Simulation summary

At the optB88-vdW level, substitutional fluorine on the nitrogen site in hafnium zirconium nitride HfZrN (P3m1, No. 156) (substitution level 1/9) shows a density of states N(E) averaged over approximately EF ± 0.4 eV of 0.707 states/eV per atom.
At the HSE06 level, neutral interstitial gold in Zr-Au-Ga compound Zr4AuGa (P4/mcc, No. 124) (supercell of 24 atoms) shows a density of states N(E) averaged over approximately EF ± 0.4 eV of 0.782 states/eV per atom.
According to r²SCAN, the (100) surface plane of zirconium antimonide Zr2Sb (I4/mmm, No. 139) (4.1 Å thick film) has a density of states N(E) averaged over approximately EF ± 0.2 eV of 1.276 states/eV per atom.
At the PBEsol level, USbBi (P4/nmm, No. 129) shows a computed bandgap of 0.0 eV.
According to MGGAC, substitutional germanium on the indium site in scandium indium oxide Sc3InO2 (Pmmn, No. 59) (substitution level 1/4) has a density of states N(E) averaged over approximately EF ± 0.4 eV of 0.326 states/eV per atom.
At the HSE06 level, Mg2SeTe(11-20) surface (R-3m, No. 166) (12.1 Å thick film) shows a computed minimum direct energy gap of 1.638 eV.
According to rev-vdW-DF2, a neutral carbon interstitial in Ir-Zn compound Ir7Zn (Fm-3m, No. 225) (supercell of 32 atoms) (remark: doubtful) has a density of states N(E) averaged over approximately EF ± 0.4 eV of 0.775 states/eV per atom.
At the rev-vdW-DF2 level, a (110) slab of Hf4C3N (~11 Å thick ({100} of the parent cubic lattice), outermost C replaced by O) shows a work function φ of 2.5 eV.
At the HSE06 level, substitutional gallium on the tin site in Pd-Au-Sn compound PdAuSn4 (P4/mmm, No. 123) (substitution level 1/16) (remark: doubtful: it includes the strain energy of another functional's geometry) shows a substitution energy of -0.1 eV.
According to HSE06, a neutral vacancy on the ruthenium sublattice in Y-Ru-Al compound Y3Ru2Al9 (Immm, No. 71) (supercell of 28 atoms) has a density of states N(E) averaged over approximately EF ± 0.4 eV of 0.326 states/eV per atom.
According to r2SCAN+rVV10, a neutral vacancy on the selenium sublattice (next to 3 Ge) in ScGeSbSe4 (R3m, No. 160) (supercell of 28 atoms) has a density of states N(E) averaged over approximately EF ± 0.4 eV of 0.344 states/eV per atom.
According to MS1, Sc4CNO2 (I4/mmm, No. 139) has a density of states N(E) averaged over approximately EF ± 0.2 eV of 0.177 states/eV per atom.
According to r2SCAN+SOC, Hf substituting for Zr (13-fold site) in Zr5Ru (C2/m) (1 in 30) has a substitution energy of 0.0 eV.
According to PBEsol, In3Al2P3Sb2 (Cm, No. 8) has a GH of 30.52 GPa, a modulus of elasticity (Hill average) of 78.41 GPa, a Poisson's ratio νH in the Hill approximation of 0.284, a calculated Vickers hardness (empirical relation) of 4.609 GPa and a longitudinal acoustic velocity (polycrystalline average) of 4.684 km/s.
According to r2SCAN+rVV10, substitutional silver on the platinum site (site 2 of 3) in titanium cobalt platinum silicide Ti4CoPt3Si4 (Pm, No. 6) (substitution level 1/6) has a density of states N(E) averaged over approximately EF ± 0.4 eV of 0.490 states/eV per atom.
According to PBEsol, Cu4Cd2Si2TeSe7 (Cm, No. 8) has a formation enthalpy of -0.2 eV per atom.
At the r2SCAN+rVV10 level, a neutral vacancy on the oxygen sublattice (4-fold site) in BaPbHgO2Br2 (Cm, No. 8) (supercell of 28 atoms) shows a computed largest gap near EF of 2.677 eV and a computed HOMO-LUMO gap of 2.677 eV.
According to MACE-MPA-0 (machine-learned potential), BaPbTiNbO6 (I4/mmm) has a bulk modulus B of 159 GPa.
According to HISS, the (110) surface of Sc2Cu2Sn (Cmmm) (3.9 Å film) has a computed bandgap of 0.0 eV.
According to r2SCAN+D3(BJ), a nanosheet of Sn3S4Se2 (C2/m, No. 12) (thickness of 2 layers) has an E_vac − E_VBM of 6.4 eV.
At the r²SCAN level, the scandium niobium vanadium oxide Sc2NbVO8 (Amm2, No. 38) shows an average electron effective mass of 1.51 m_0.
At the HSE06 level, Ag2SiS3 (Cc, No. 9) shows a computed largest gap near EF of 2.499 eV and a computed HOMO-LUMO gap of 2.499 eV.
According to PBEsol, the (110) surface plane of Mg-Zn-In compound Mg3Zn2In (P4/mmm, No. 123) (4.6 Å thick film) has a surface formation energy of 0.8 J m-2.
According to vdW-DF2, Ga3B2P3Sb2(11-20) surface (R3m, No. 160) (5.6 Å thick film) has a computed minimum direct energy gap of 0.390 eV.